Formula & Theory & Bulk modulus [GPa] & expt. \\
\hline
GaP & PBE+D3(BJ) & 86 & bulk modulus = 88.2 GPa (zincblende, ultrasonic) \\